Computed values

1. NpFe2Li2O6 (space group C2/m, no. 12): r²SCAN+U computed bandgap 1.2 eV
2. Rb3BO3 (space group P21/c, no. 14): HSE06 computed bandgap 4.2 eV